{"formula": "TiRhCoGe", "sg": "#160", "case": "biaxially strained by -0.8% in the (0001) plane", "xc": "HSE06", "total magnetic moment per atom [μB/atom]": 0.0}